DFT results

compound; symmetry; case; theory; remark; CBM effective mass [m_e]
CH7N7O4; Pc; at 2 GPa; r2SCAN+D3(BJ); -; 4.38
cubic TaPb2ScO6; Fm-3m; -; MVS; -; 0.28
MnH12TeO9; R3; at 3 GPa; PBEsol+U; -; 1.68
Hg2PdAg2Cl8; C2/m; -; r2SCAN+rVV10; -; 1.65
Bi2CdS4; R-3m; -; HLE16; -; 0.32
cotunnite (PbCl2); -; -; mTASK; -; 0.89
InCd2NaS4; I-42m; -; LMBJ; -; 0.32
NaSbO3; Cmcm; [010] axis strained uniaxially by +1%; LAK; -; 0.42
ordered Be3Cd0.5Hg0.5Te4; F-43m; -; DFT (r2SCAN); -; 0.15
Ag2SiO3; P212121; -; DFT (r2SCAN); -; 0.50
ZrMgN2; I41/amd; -; hybrid DFT (HSE06); -; 0.27
TaLi7O6; R3; -; hybrid DFT (HSE06); doubtful; 2.41
RuMg2H6; Fm-3m; -; WC; -; 0.71
MnCdSe2; Cm; -; mBJ; -; 0.27
zinc-blende BeS; -; +2% biaxial strain parallel to (001); hybrid DFT (HSE06); -; 0.36
CuScS2O8; C2/m; -; DFT (r2SCAN); doubtful: two programs disagree under PBEsol; 2.53